DFT results

Calculations on one Ti atom on free-standing monolayer 1H-MoTe2 with O in place of one Te of the upper face with rev-vdW-DF2 on r2SCAN+rVV10 geometries (remark: not checked against measurements; assumes that the spin changes freely) yield a barrier to pass through the sheet from its deepest site of 3.76 eV.
With DFT-HSE06, we obtain for N on O's site in amorphous In-Ga-Zn oxide (In:Ga:Zn = 3:2:1) (at an O site originally bonded to Ga at 1.85 Å, Ga at 1.88 Å, In at 2.20 Å) (remark: a learned potential made the glass; not checked against measurements, and a related check on crystals missed; one site in one model) a reaction energy of filling the O vacancy (negative if favourable) (from ½N2, charge 0 when empty and -1 when filled, Fermi level at the conduction band minimum) of 0.15 eV and a reaction energy of filling the O vacancy (negative if favourable) (from ½N2, charge +2 when empty and -1 when filled, Fermi level at the conduction band minimum) of 0.90 eV.
Calculations on the fragmentation of adsorbed Al(CH3)2ClF into Al(CH3)ClF and CH3 adspecies on Al-terminated RuAl(100) with harmonic transition-state theory on rev-vdW-DF2 (remark: this method missed its lab check on barriers) yield a log10 of the forward rate constant in s⁻¹ (200 °C) of 6.5, a log10 of the forward rate constant in s⁻¹ (300 °C) of 7.4, a log10 of the forward rate constant in s⁻¹ (400 °C) of 8.0 and a log10 of the backward rate constant in s⁻¹ (300 °C, per site at unit coverages) of 7.0.
With HSE06+rVV10 on r2SCAN+rVV10 geometries, we obtain for single Pd atom on freestanding monolayer 1H-MoTe2 with a V_Mo defect (remark: the same calculation in r2SCAN+rVV10 missed its lab check) a binding energy (at its deepest site, against the free atom, positive if bound) of 6.06 eV, an energy relative to the free atom (at the transition state for passing through) of -3.02 eV, an energy relative to an adatom on the pristine sheet (at its deepest site) of -3.55 eV and an energy relative to an adatom on the pristine sheet (at the transition state for passing through) of -0.51 eV.
With transition-state theory on optB88-vdW//r2SCAN+rVV10, we obtain for WCl5 adsorbed on amorphous HfO2 film surface with an areal OH density of 6.7/nm² (in-plane cell area 1.19 nm²) (remark: not checked against measurements; includes a rearrangement of the surface; one patch of a glass that a learned potential made) a Arrhenius activation energy of molecular desorption (250 °C) of 2.72 eV, a log10 of the rate constant of molecular desorption in s⁻¹ (150 °C) of -14.3, a log10 of the rate constant of molecular desorption in s⁻¹ (250 °C) of -8.1, a log10 of the rate constant of molecular desorption in s⁻¹ (350 °C) of -3.9 and a log10 of the rate constant of molecular desorption in s⁻¹ (450 °C) of -0.9.
With DFT-r2SCAN, we obtain for the 96 O atoms in a-InGaZnO4 at a low density of 5.24 g/cm³ (quenched structure 3, no defects) (remark: not checked against measurements; a learned potential made the glass) a mean initial-state O 1s binding-energy shift (of the 4 bonded to 1 In and 3 Zn, relative to the mean of all) of 0.22 eV.
Calculations on O interstitial in 2:1:1 (In:Ga:Zn) amorphous In-Ga-Zn oxide (at a site where it rests at charge 0 as a peroxide ion, with O bonded to Zn at 2.06 Å, In at 2.18 Å, In at 2.40 Å, and O bonded to In at 2.16 Å, In at 2.19 Å, Zn at 2.28 Å) with DFT-HSE06 (remark: a learned potential made the glass; not checked against measurements, and a related check on crystals missed; a single hole may be bound too weakly; one site in one model) yield a transition level below conduction band (0/-1) of 0.49 eV, a transition level below conduction band (-1/-2) of 1.10 eV, a transition level above valence band (0/-1) of 1.63 eV and a transition level above valence band (-1/-2) of 1.02 eV.
Calculations on CN adlayer on the Si-terminated MoSi2(112) surface (tetragonal phase) (slab cell with a surface area of 1.24 nm²) with optB88-vdW//rev-vdW-DF2 (remark: not checked against measurements) yield a mean formation energy per adsorbate (0.8 per nm², against CH4(g), NH3(g) and H2(g)) of 2.16 eV, a mean formation energy per adsorbate (3.2 per nm², against CH4(g), NH3(g) and H2(g)) of 2.34 eV and a mean formation energy per adsorbate (4.8 per nm², against CH4(g), NH3(g) and H2(g)) of 2.41 eV.
With HSE06 on r2SCAN geometries, we obtain for an O atom (bonded to 2 In, 1 Ga and 1 Zn; 2.44 Å from the defect) at interstitial H (charge -1; as H on metal; nearest metals Zn at 1.8 Å, In at 2.0 Å, In at 2.1 Å, Zn at 3.2 Å and In at 3.3 Å) in amorphous In-Ga-Zn oxide (In:Ga:Zn = 10:1:1) (remark: such values missed their lab check; a learned potential made the glass; usually not the lowest form at this charge; the sign means little, as η is near 1) a quadrupole coupling C_Q of ¹⁷O of -2.32 MHz.
With r2SCAN+rVV10 on rev-vdW-DF2 geometries, we obtain for an ordered monolayer of the phosphonic acid C4H11O3P (R-PO(OH)2 → RPO3H* + H*, R = butyl, H* on a surface anion) on (001) face of bare monoclinic WO3 (Γ = 3.69 molecules nm⁻², 2/cell) (remark: not checked against measurements; protons moved, so the layer isn't quite the equation's product) a reaction energy per molecule (from the uncoated surface and the gas, negative if favourable) of -2.33 eV.
Calculations on P21/c monoclinic ZrO2 with 6.25% La and 6.25% Ga cation-site substitution and 3.12% compensating O-site vacancies (zero external stress, random alloy modelled by one Zr28La2Ga2O62 SQS) with r2SCAN+rVV10 yield an effective coordination number of La of 6.9, a mean bond length of La of 2.408 Å, an effective coordination number of Zr of 6.5, a mean bond length of Zr of 2.137 Å, an effective coordination number of Ga of 4.5 and a mean bond length of Ga of 1.951 Å.
Calculations on the reaction SiCl4* → SiCl3* + Cl* on Ni/Si-terminated NiSi(111) with rev-vdW-DF2 yield a Si-Cl distance in the transition state (breaking bond) of 2.13 Å, a magnitude of the transition state's imaginary frequency (rigid slab) of 107 cm-1, a net Bader charge on the adsorbate in the transition state of -0.22 e and a zero-point correction to the forward barrier of -0.02 eV.